rev-vdW-DF2 predicts that LaHCl₂ in P6₃/mmc has an enthalpy of formation of -2.0 eV per atom.
r2SCAN+rVV10 predicts that spinel zinc rhodium oxide has an enthalpy of formation of -1.2 eV per atom.
r²SCAN predicts that Hf₅Sb₃N in P6₃/mcm has an enthalpy of formation of -0.8 eV per atom.
r²SCAN gives Y₂Ni₄GaSi₃ in P-4m2 an enthalpy of formation of -0.8 eV per atom.
r2SCAN+U predicts that Ca2Mo3O8 in P-1 has an enthalpy of formation of -2.5 eV per atom.
PBEsol gives TiVC₂ in R-3m an enthalpy of formation of -0.7 eV per atom.
r²SCAN predicts that Sc2S in P4/nmm has an enthalpy of formation of -1.4 eV per atom.
r2SCAN+rVV10 predicts that K₂Th₂S₅ in Cmce has an enthalpy of formation of -2.1 eV per atom.
r²SCAN predicts that Ce₂CoSi₂ in C2/m has an enthalpy of formation of -0.6 eV per atom.
r²SCAN gives KBa₂Bi₃O₉ in P-3m1 an enthalpy of formation of -1.8 eV per atom.
r²SCAN gives ThW2SiC in Cmcm an enthalpy of formation of -0.4 eV per atom.
r2SCAN+rVV10 gives ordered HgTe₀.₂₅Se₀.₇₅ in R3m an enthalpy of formation of -0.2 eV per atom.
HSE06 predicts that Hf(CN2)2 in Pbcn has an enthalpy of formation of -0.5 eV per atom.
r²SCAN gives MnFeAl in P4/nmm an enthalpy of formation of -0.2 eV per atom.
r2SCAN+rVV10 gives AgIn₂AsSe₂ in I-4m2 an enthalpy of formation of -0.4 eV per atom.
r²SCAN predicts that Pt₂B in P6₃/mmc has an enthalpy of formation of -0.2 eV per atom.